| Formula | System | Theory | Remark | Bader atomic charge of the F atom taking part in the reaction, at the transition state [e] | Bader atomic charge of the Ru atom taking part in the reaction, at the transition state [e] | Bader atomic charge of the C atom taking part in the reaction, at the transition state [e] |
|---|---|---|---|---|---|---|
| amorphous HfO2 bearing 6.7 fluorine atoms per square nanometer | reaction Ru(tmm)(CO)3 → Ru(tmm)(CO)2* + CO (Ru(tmm)(CO)3 = tricarbonyl(trimethylenemethane)ruthenium) at a full inhibitor layer of aniline (bound by aniline → aniline*; 3.3 per nm²), less one molecule per cell,, simulation cell cross-section 1.19 nm² | r²SCAN+rVV10 | one patch of a glass that a learned potential made; the slab has a lower form | -0.77 | 0.88 | 1.15 |